Computed values

* amorphous Si₄₀C₄₄H₆₀ (SiC:H, [H] = 42 at.%), reaction Si-H + NH3 → Si-NH2 + H2 of one molecule with one Si-H bond, minimum from a search over such bonds: PBE0-D3(BJ) on r2SCAN+rVV10 geometries (remark: barely checked against measurements; the glass is a bond-switching model; probably about 0.2 eV too low, to judge by coupled cluster on molecules) transition-state energy (relative to the free gas and the empty glass) 1.03 eV
* amorphous SiO2 with 4.1 OH per nm², reaction O-H* + RuCp2 → O-Ru(C5H5)* + CpH (RuCp2 = bis(cyclopentadienyl)ruthenium) at a full inhibitor layer of butylphosphonic acid (bound by BuPO3H2 + OH* → PC4H10O3* + H2O; 3.4 per nm²), 1.45 nm² cell: optB88-vdW//r2SCAN+rVV10 (remark: not checked against measurements; a structure isn't fully relaxed; from a constrained structure, not a true saddle; one patch of a glass that a learned potential made; the slab has a lower form) transition-state energy (relative to the separated reactants) 5.69 eV, activation barrier (from the adsorbed state) 6.72 eV, shift of the transition-state energy by the inhibitor (inhibited less uninhibited surface, each at its best site) 5.44 eV
* W(110) (clean surface), reaction Hf(NMe2)4 → C8H23HfN4* + H* (by C-H scission; Hf(NMe2)4 = tetrakis(dimethylamido)hafnium) at a full inhibitor layer of hexanethiol (bound by HexSH → C6H13S* + ½ H2; 6.1 per nm²), less one molecule per cell,, A = 1.48 nm² per cell: rev-vdW-DF2//r2SCAN+rVV10 (remark: not checked against measurements; from a constrained structure, not a true saddle; the inhibitors move aside, over an unknown barrier; the reference layer relaxed to a lower form) transition-state energy (relative to the separated reactants) 5.62 eV, activation barrier (from the adsorbed state) 6.30 eV, shift of the transition-state energy by the inhibitor (inhibited less uninhibited surface, each at its best site) 8.66 eV
* Ru(0001) (clean surface), reaction [S]* + Ru(EtCp)2 → EtCp* + [S]Ru(EtCp) (Ru(EtCp)2 = bis(ethylcyclopentadienyl)ruthenium) at a full inhibitor layer of benzenethiol (bound by PhSH → C6H5* + S* + ½ H2; 1.9 per nm²), A = 1.57 nm² per cell: rev-vdW-DF2//r2SCAN+rVV10 (remark: not checked against measurements; from a constrained structure, not a true saddle) transition-state energy (relative to the separated reactants) 1.99 eV, activation barrier (from the adsorbed state) 2.76 eV